Calculated properties

compound & space group & theory & result \\
\hline
Cr1 F6 Hg1 Mo1 & P$\bar{3}$1c, #163 & r2SCAN+U & mean Bader effective charge Q$_B$ of Hg 0.05 e; mean Bader effective charge Q$_B$ of Cr 2.04 e; mean Bader effective charge Q$_B$ of Mo 2.18 e; mean Bader effective charge Q$_B$ of F -0.71 e \\
As1 Au6 Cu5 & Immm, #71 & r²SCAN & mean Bader effective charge Q$_B$ of Cu 0.38 e; mean Bader effective charge Q$_B$ of Au -0.32 e; mean Bader effective charge Q$_B$ of As 0.04 e \\
Cs1 Cu1 Nd2 Se4 & Cmcm, #63 & r2SCAN+rVV10 & mean Bader effective charge Q$_B$ of Cs 0.77 e; mean Bader effective charge Q$_B$ of Nd 1.87 e; mean Bader effective charge Q$_B$ of Cu 0.35 e; mean Bader effective charge Q$_B$ of Se -1.22 e \\
RhAuBi3 & P21/c & r2SCAN+rVV10 & mean Bader effective charge Q$_B$ of Rh -0.56 e; mean Bader effective charge Q$_B$ of Au -0.65 e; mean Bader effective charge Q$_B$ of Bi 0.40 e \\
Cd2IBr3 & C2/m & r2SCAN+rVV10 & mean Bader effective charge Q$_B$ of Cd 1.03 e; mean Bader effective charge Q$_B$ of I -0.41 e; mean Bader effective charge Q$_B$ of Br -0.55 e \\
Bi1 O2 Zr2 & I4/mmm, #139 & r²SCAN & mean Bader effective charge Q$_B$ of Bi -1.28 e; mean Bader effective charge Q$_B$ of Zr 2.02 e; mean Bader effective charge Q$_B$ of O -1.38 e \\
Co4 Fe3 Ga1 & P4/mmm, #123 & r²SCAN & mean Bader effective charge Q$_B$ of Fe 0.30 e; mean Bader effective charge Q$_B$ of Co -0.27 e; mean Bader effective charge Q$_B$ of Ga 0.17 e \\
Al6 Fe5 Zn1 & Cmmm, #65 & r²SCAN & mean Bader effective charge Q$_B$ of Fe -1.06 e; mean Bader effective charge Q$_B$ of Zn -0.66 e; mean Bader effective charge Q$_B$ of Al 0.99 e \\
Rh2 Sn7 Sr3 & Cmmm, #65 & r²SCAN & mean Bader effective charge Q$_B$ of Sr 1.36 e; mean Bader effective charge Q$_B$ of Rh -1.07 e; mean Bader effective charge Q$_B$ of Sn -0.28 e \\
Y3Mg3PdCuZn & P-6 & r²SCAN & mean Bader effective charge Q$_B$ of Y 1.52 e; mean Bader effective charge Q$_B$ of Mg 1.25 e; mean Bader effective charge Q$_B$ of Pd -2.84 e; mean Bader effective charge Q$_B$ of Cu -3.07 e; mean Bader effective charge Q$_B$ of Zn -2.39 e \\
Hf1 Mg1 Ti1 & P4/nmm, #129 & r²SCAN & mean Bader effective charge Q$_B$ of Mg 0.77 e; mean Bader effective charge Q$_B$ of Hf -1.11 e; mean Bader effective charge Q$_B$ of Ti 0.34 e \\
skutterudite CeFe4P12 & - & r²SCAN & mean Bader effective charge Q$_B$ of Ce 1.64 e; mean Bader effective charge Q$_B$ of Fe 0.27 e; mean Bader effective charge Q$_B$ of P -0.23 e \\
Bi3 F5 O2 & Pnma, #62 & r²SCAN & mean Bader effective charge Q$_B$ of Bi 2.15 e; mean Bader effective charge Q$_B$ of O -1.25 e; mean Bader effective charge Q$_B$ of F -0.79 e \\
copper oxyselenite & P2$_1$3, #198 & r2SCAN+U & mean Bader effective charge Q$_B$ of Cu 1.23 e; mean Bader effective charge Q$_B$ of Se 2.09 e; mean Bader effective charge Q$_B$ of O -1.14 e \\
Fe2 Pd3 Rh1 & Cmmm, #65 & r²SCAN & mean Bader effective charge Q$_B$ of Fe 0.75 e; mean Bader effective charge Q$_B$ of Rh -0.30 e; mean Bader effective charge Q$_B$ of Pd -0.40 e \\
Ca2 O7 Sr1 Ti2 & P4$_2$/mnm, #136 & r²SCAN & mean Bader effective charge Q$_B$ of Sr 1.62 e; mean Bader effective charge Q$_B$ of Ca 1.59 e; mean Bader effective charge Q$_B$ of Ti 2.33 e; mean Bader effective charge Q$_B$ of O -1.35 e \\